Calculated properties

At the r2SCAN level, Mn2Ge (P63/mmc) shows an electrons per atom (filled shells, Mn 3d) of 5.7, a band centre from the Fermi level (filled shells, Mn 3d) of -2.98 eV, an electrons per atom (filled shells, Ge 4s) of 1.5, a band centre from the Fermi level (filled shells, Ge 4s) of -9.65 eV, an electrons per atom (filled shells, Ge 4p) of 3.5 and a band centre from the Fermi level (filled shells, Ge 4p) of -3.98 eV.
According to r2SCAN, Co₂Rh₄Ir₅ (C2/m) has a states at the Fermi level per eV per atom of its element (Co 3d) of 1.20, a states at the Fermi level per eV per atom of its element (Rh 4d) of 1.07 and a states at the Fermi level per eV per atom of its element (Ir 5d) of 0.87.
According to r2SCAN+U, β-copper pyroarsenate has a mean Bader charge (Cu) of 1.34 e, a mean Bader charge (As) of 2.89 e and a mean Bader charge (O) of -1.21 e.
At the r2SCAN level, Ba3Ni2P4 (C2/m) shows a resistivity times mean free path along worst axis of 130 ×10⁻¹⁶ Ω m².
At the r2SCAN+U level, quadruple perovskite YCu₃Mn₄O₁₂ shows an interband ε2 (0.5 eV) of 4.8, an interband ε2 (0.75 eV) of 1.9, an interband ε2 (1 eV) of 2.0, an interband ε2 (1.25 eV) of 2.7, an interband ε2 (1.5 eV) of 3.0 and an interband ε2 (2 eV) of 4.3.
According to r2SCAN+rVV10, CaFe(NO)(CN)5·4H2O (P-1) has a formation energy of -0.5 eV per atom.
According to r2SCAN, Pd₂AuF₈ (C2/m) has a bulk over shear modulus of 2.65, a longitudinal sound speed of 3.27 km/s, a transverse sound speed of 1.64 km/s, a mean sound speed of 1.84 km/s, a Debye temperature of 225 K and a minimum lattice thermal conductivity of 0.62 W/(m K).
According to r2SCAN, RuTeSe (P2₁/c) has a mean Bader charge (Ru) of 0.17 e, a mean Bader charge (Te) of 0.19 e and a mean Bader charge (Se) of -0.36 e.
At the r2SCAN+rVV10 level, CaNb₂F₁₂ (C2) shows a bulk over shear modulus of 1.69, a longitudinal sound speed of 3.01 km/s, a transverse sound speed of 1.73 km/s, a mean sound speed of 1.92 km/s, a Debye temperature of 236 K and a minimum lattice thermal conductivity of 0.61 W/(m K).
At the r2SCAN level, PdGaSn₃ (C2/m) shows a mean Bader charge (Pd) of -0.86 e, a mean Bader charge (Ga) of 0.25 e and a mean Bader charge (Sn) of 0.20 e.
According to r2SCAN, Rh₃Pt₂Ga₃ (Immm) has a plasma frequency of 3.97 eV, a rms Fermi velocity of 3.60 ×10⁵ m/s, a resistivity times mean free path of 13.1 ×10⁻¹⁶ Ω m², a lowest plasma frequency of 3.77 eV, a highest plasma frequency of 4.15 eV and a resistivity times mean free path along best axis of 11.4 ×10⁻¹⁶ Ω m².
According to r2SCAN+U, NiCo₃(PO₄)₄ (Pm) has a bulk modulus of 66 GPa.
According to r2SCAN, Ge₄Se₃S (Pmn2₁) has a field gradient Vzz (S) of 2.66 ×10²¹ V/m², a field gradient's asymmetry (S) of 0.32, a quadrupole coupling size (S) of 4.46 MHz and a highest NQR line (S) of 2.27 MHz.
At the r2SCAN level, Pd₆TeSe (Amm2) shows a mean Bader basin volume (Pd) of 16.1 Å³, a mean Bader basin volume (Te) of 18.8 Å³ and a mean Bader basin volume (Se) of 16.7 Å³.
According to r2SCAN, BaOs₂Si₂ (Fddd) has a states at the Fermi level per eV per atom of its element (Ba 5d) of 0.15, a states at the Fermi level per eV per atom of its element (Os 5d) of 0.36 and a states at the Fermi level per eV per atom of its element (Si 3p) of 0.12.
According to r2SCAN, Sc₅Rh₂ (C2/c) has a reflectance (450 nm) of 42 %, a reflectance (550 nm) of 49 %, a reflectance (633 nm) of 53 % and a reflectance (650 nm) of 53 %.
According to r2SCAN+rVV10, C₅H₆AgNO₃ (P2₁/c) has a nearest neighbours (N–H) of 1.02 Å, a nearest neighbours (C–H) of 1.09 Å, a nearest neighbours (C–O) of 1.24 Å and a nearest neighbours (Ag–O) of 2.18 Å.
According to r2SCAN, Zr₃RuS₆ (R-3) has an interband ε2 (0.5 eV) of 33, an interband ε2 (0.75 eV) of 22, an interband ε2 (1 eV) of 17, an interband ε2 (1.25 eV) of 12, an interband ε2 (1.5 eV) of 10 and an interband ε2 (2 eV) of 7.0.
At the r2SCAN level, YCrNpO₆ (P-31c) shows a magnetic moment of 0.4 μB per atom.
At the r2SCAN level, Au8In2Ge (Immm) shows a mean Bader basin volume (Au) of 19.9 Å³, a mean Bader basin volume (In) of 17.4 Å³ and a mean Bader basin volume (Ge) of 15.5 Å³.
At the r2SCAN level, YSc₄Al₂ (R-3m) shows an absorption of a small sphere in water (400 to 700 nm) of 16 μm²/μm³ and an absorption of a small sphere in water (700 to 1350 nm) of 5.9 μm²/μm³.
At the r2SCAN level, BaNi₂In₃ (Cmcm) shows an interband ε2 (0.5 eV) of 77, an interband ε2 (0.75 eV) of 35, an interband ε2 (1 eV) of 25, an interband ε2 (1.25 eV) of 21, an interband ε2 (1.5 eV) of 18 and an interband ε2 (2 eV) of 15.
According to r2SCAN + SOC, KRhO₂ (R-3m) has a r2SCAN gap with the coupling of 1.78 eV.
At the r2SCAN+rVV10 level, SrUP₂S₈ (P4₂/mbc) shows a sizes of spin moments (with spin-orbit coupling, U) of 1.80 μB and a net spin moment (with spin-orbit coupling) of 1.88 μB per formula unit.
At the HSE06 level, Rb₃CdF₆ (P2₁/c) shows a sizes of the largest moments within atomic spheres (Cd) of 0.23 μB and a sizes of the largest moments within atomic spheres (F) of 0.22 μB.
At the r2SCAN+rVV10 level, C14H19NO (P21) shows an energy above hull of 115 meV/atom, a cohesive energy of 4.72 eV/atom and a density of 1.24 g/cm³.
According to r2SCAN, RbSrRhF6 (Imma) has a volume of 17 Å³ per atom.
According to HSE06, Ca₂Rh₃O₈ (C2/m) has a sizes of the largest moments within atomic spheres (Rh) of 0.55 μB and a sizes of the largest moments within atomic spheres (O) of 0.27 μB.
At the r2SCAN+U level, MnCrGeF6 (Cc) shows an elastic constant (C44) of 10.2 GPa, an elastic constant (C55) of 10.2 GPa, an elastic constant (C66) of 12.4 GPa, an elastic constant (C15) of -2.5 GPa, an elastic constant (C25) of 3.9 GPa and an elastic constant (C35) of -0.3 GPa.
According to r2SCAN, HfTiGe (I4/mmm) has a nearest neighbours (Ti–Ti) of 2.69 Å, a nearest neighbours (Ti–Ge) of 2.72 Å and a nearest neighbours (Hf–Ge) of 2.78 Å.
According to r2SCAN, LaNiZnN (P4/nmm) has a states at the Fermi level of 0.20 per eV per atom.
According to HSE06, Na₄Pd₃O₈ (R-3m) has a computed band gap of 2.6 eV.